Simulation summary

rev-vdW-DF2 gives HNEt2 adsorbed on bare Cu(111) (coverage 1.14 per nm², intact) a min. d(N–Cu), adsorbate N to surface Cu of 2.16 Å.